Crystal; Case; Theory; Remark; Result
SiO₂(0001) (α-quartz, 9.7 geminal SiOH/nm²); etch step (*O)2Si(OH)2 + H2O(g) + NH3(g) → (*O)Si(OH)3 + *OH + NH3(g) (H2O breaking the Si-O back bond, with NH3 as the proton's relay), cell area 1.44 nm²; HSE06-D3(BJ)//r²SCAN+rVV10; "not checked against measurements; a better way to the gas may need less"; energy required to desorb the volatile reaction product 0.37 eV
hydroxylated monoclinic HfO₂(1̄11) with 2.3 terminal and 2.3 bridging OH/nm²; "reaction O-H* + (O)2Hf(NMe2)2* → (O)3Hf(NMe2)* + HNMe2 (later ligand exchange; following O-H* + Hf(NMe2)4 → O-Hf(NMe2)3* + HNMe2 and then O-H* + O-Hf(NMe2)3* → (O)2Hf(NMe2)2* + HNMe2; the grafted Hf is bonded to four O of the surface), 1.31 nm² supercell"; RPBE//r²SCAN+rVV10; "not checked against measurements; may be largely strain"; E_des (product) 1.01 eV
Si(001)-2x1:Cl; "reaction Si2H6(g) + Cl* → SiH3* + SiH3Cl(g) (exchange with a surface group; the two bonds swap partners) at a surface Si atom, 2.36 nm² supercell"; r²SCAN+rVV10; "not checked against measurements; includes a rearrangement after desorption"; E_des (product) -0.12 eV
Ru(0001) with 6.0×10¹⁴ Cl/cm² on its terrace; etch step *RuO3 + *Cl → RuO3Cl(g) (the Ru is an adatom, and takes Cl from the terrace), 1.01 nm² supercell; rev-vdW-DF2//r²SCAN+rVV10; "not checked against measurements; the open-shell product is less sure; the product is barely a minimum"; reaction energy of the product desorption step 4.12 eV